Calculated properties

Within DFT (PBEsol), Al1 B2 N2 P1 (P3m1) (on the lattice of GaB2N2P) is found to have a theoretical bandgap of 0.20 eV.